Computed values

The (010) surface of Ca2ZnO3 [Immm] (14.0 Å film) was studied in r2SCAN, where its conduction band minimum below the vacuum level equals 1.30 eV.
Within r²SCAN+SOC, the (110) surface of V3Mo [Fm-3m] (8.5 Å film) is found to have a DOS near E_F (about ±0.2 eV) of 1.166 states/eV per atom.
Within HSE06, the Ni2AuIn2(100) surface [P4/mbm] (3.4 Å film) is found to have a calculated band gap of 0.00 eV.
The (001) surface of Ti2V2C3 [C2/m] (9.9 Å film) was studied in PBEsol, where its net spin moment equals 0.15 Bohr magnetons per atom.
Within MACE-MPA-0 (machine-learned potential), the MgPt2Si2(010) surface [C2/m] (6.8 Å film) is found to have a specific surface energy of 1.60 J/m2.
the Ti2Nb2CN3(110) surface [P4mm] (4.3 Å film) was studied in N12 (remark: doubtful: it includes the strain energy of another functional's geometry), where its specific surface energy equals 1.46 J/m2.
A neutral Si vacancy defect (v_Si) (next to 3 Zn) in La2CuZnSi2 [P-6m2] (24-atom cell) was studied in PBEsol, where its DOS near E_F (about ±0.4 eV) equals 0.760 states/eV per atom.
A neutral Ti-on-Sn antisite in MgTi2Sn [P4/mmm] (32-atom cell) was studied in r²SCAN+SOC, where its DOS near E_F (about ±0.4 eV) equals 0.991 states/eV per atom.
Within LDA, the ordered Rb0.5Li0.5Cl(100) surface [Cmcm] (10.2 Å film) is found to have a calculated direct gap E_g,dir of 4.244 eV.
Within TM, the (001) surface of NaOsO3 [Pnma] (10.6 Å film) (remark: doubtful: it includes the strain energy of another functional's geometry) is found to have a specific surface energy of 1.34 J/m2.
alpha-PbO2-type GeO2 [Pbcn] was studied in HSE06+BSE, where its refractive index n at 589 nm with electron-hole interaction equals 2.059. Measurements on GeO2 (quartz, P3121) find a refractive index of 1.735.
ordered In0.5Al0.5P0.5Sb0.5 [Cc] was studied in HSE06, where its closest atom–atom distance equals 2.390 Å.
Within r2SCAN, neutral antisite Pb on the Te sublattice (Pb_Te) in ordered PbS0.75Te0.25 [Amm2] (32-atom cell) (remark: doubtful: the moment doesn't fit the electron count, so bands are partly filled on this k-mesh) is found to have a M_tot per cell of 1.259 μB and a maximum site-projected spin moment of 0.346 μB.
ordered AmAs0.5P0.5 [P4/mmm] was studied in PBEsol, where its net spin moment equals 3.00 Bohr magnetons per atom.
Within HSE06, the (10-10) surface of Hf2CrB6 [P6/mmm] (18.4 Å film) is found to have a net spin moment of 0.24 Bohr magnetons per atom.
Within HSE06, the FrNbF6(11-20) surface [R-3] (4.1 Å film) is found to have a conduction band minimum below the vacuum level of 3.27 eV.